Simulation summary

According to DFT (r2SCAN), KMoF4 (space group Immm) has an ω_max(Γ) without LO-TO splitting of 565 cm^-1. At the DFT (r2SCAN) level, MoPO4 (space group Cmcm) shows an ω_max(Γ) without LO-TO splitting of 1182 cm^-1.